DFT results

## tetragonal CuAu2AsSe4 in #121
DFT (PBEsol) results
remark: doubtful: the cell and its end members may not have kept one structure
mixing enthalpy with respect to I-42m Cu3AsSe4 and I-42m Au3AsSe4: 14.27 meV atom⁻¹